Calculated properties

With r²SCAN+rVV10, we obtain for a vacuum-separated ZrO2 (101) slab containing 8 cation planes and constructed from the non-centrosymmetric orthorhombic structure (space group Pca2_1) (polar axis along c, 3 NH3 adsorbed on each surface per 37 Å² cell) (remark: not checked against measurements; it may have no barrier to the lower form; only metastable) a mean cation Bader charge in cation layer 1 (counted from the polarization's positive face) of 2.64 e, a mean cation Bader charge in cation layer 2 (counted from the polarization's positive face) of 2.66 e, a mean cation Bader charge in cation layer 3 (counted from the polarization's positive face) of 2.68 e, a mean cation Bader charge in cation layer 4 (counted from the polarization's positive face) of 2.68 e, a mean cation Bader charge in cation layer 5 (counted from the polarization's positive face) of 2.68 e and a mean cation Bader charge in cation layer 6 (counted from the polarization's positive face) of 2.69 e.
With r²SCAN+rVV10, we obtain for a substrate-free HfO2 film 8 cation layers thick, cut parallel to the (112) plane of the tetragonal P42/nmc crystal (indices based on a 3.6 × 3.6 × 5.2 Å unit cell, 2×1 in-plane supercell, no adsorbates) (remark: not checked against measurements; it may have no barrier to the lower form; only metastable) a mean cation Bader charge in cation layer 1 (counted from the surface, mean of both faces) of 2.59 e, a mean cation Bader charge in cation layer 2 (counted from the surface, mean of both faces) of 2.63 e, a mean cation Bader charge in cation layer 3 (counted from the surface, mean of both faces) of 2.68 e and a mean cation Bader charge in cation layer 4 (counted from the surface, mean of both faces) of 2.67 e.
With r²SCAN+rVV10, we obtain for a vacuum-separated Hf0.5Zr0.5O2 (100) slab containing 2 cation planes and constructed from the non-centrosymmetric orthorhombic structure (space group Pca2_1) (c-axis polarization, plane-by-plane Hf/Zr alternation, top and bottom each with 2 × (2 F in place of one O) per 26 Å² cell) (remark: not checked against measurements) a mean cation Bader charge in cation layer 1 (counted from the polarization's positive face) of 2.76 e and a mean cation Bader charge in cation layer 2 (counted from the polarization's positive face) of 2.76 e.